DFT results

Within r2SCAN meta-GGA, a (2 1 0)-oriented surface of tetragonal Nb3S4SiTi in I4/mcm is found to have a surface formation energy of 0.00 J m⁻². Within r2SCAN meta-GGA, a (0 1 1)-oriented surface of triclinic Li2O7W2 in P-1 is found to have a surface formation energy of 0.38 J m⁻². Within r2SCAN meta-GGA, a (11-23)-oriented surface of rhombohedral Al3GePd4 in R3 is found to have a surface formation energy of 1.44 J m⁻². A (0001)-oriented surface of hexagonal GeInLa2RbTe2 in P6_3/mmc was studied in r2SCAN+rVV10 (remark: perhaps lowered by a distortion), where its surface formation energy equals 0.58 J m⁻². Within r2SCAN+rVV10, a (1 1 1)-oriented surface of cubic Ru8Sc3Sn2Ta3 in Pm-3m is found to have a surface formation energy of 2.85 J m⁻². A (1 1 -2)-oriented surface of monoclinic BaO8P2Ti in C2/m was studied in r2SCAN meta-GGA, where its surface formation energy equals 0.63 J m⁻². A (1 0 -2)-oriented surface of monoclinic Br5IrSn in P2_1 was studied in r2SCAN meta-GGA, where its surface formation energy equals 0.03 J m⁻². Within r2SCAN meta-GGA, a (0 2 1)-oriented surface of orthorhombic GeHf3Si5 in Cmcm is found to have a surface formation energy of 1.33 J m⁻². Within r2SCAN meta-GGA, a (0 1 0)-oriented surface of orthorhombic N3ScTi5 in Pmn2_1 is found to have a surface formation energy of 2.62 J m⁻². A (2 2 1)-oriented surface of orthorhombic Al2CuRh in Cmme was studied in r2SCAN meta-GGA, where its surface formation energy equals 1.90 J m⁻². Within r2SCAN meta-GGA, a (2 0 -1)-oriented surface of monoclinic Ge2O7Tb2 in C2/m is found to have a surface formation energy of 1.09 J m⁻². Within r2SCAN meta-GGA, the (11-22) surface of BaAlGe in P-6m2 is found to have a surface formation energy of 0.68 J m⁻².